Simulation summary

## cubic Ba$_{2}$RuInO$_{6}$ (space group Fm-3m), (111)-plane biaxial strain: +1.5%
HSE results
remark: not the ground state
cell parameter a: 8.241 Å
density ρ: 6.965 g/cc
avg. NN distance r$_{NN}$: 2.159 Å
shortest In nearest-neighbour distance: 2.166 Å
maximum distance from In to its first-shell neighbors: 2.166 Å
relative change in the (111) interplanar spacing: -1.063 %